Simulation summary

Ba2Au2Ag2Sn3Ge in C2
functional: GGA-PBEsol
average bond length from Ge to its 5 closest atoms: 2.632 Å
average bond length from Sn to its 5 closest atoms: 2.804 Å

ordered CaPdRuSi0.5Ge1.5 in C2
functional: r²SCAN
average bond length from Ge to its 5 closest atoms: 2.494 Å
average bond length from Si to its 5 closest atoms: 2.425 Å

ordered CaZn2Si0.5Ge1.5 in Amm2
functional: r²SCAN
average bond length from Ge to its 5 closest atoms: 2.533 Å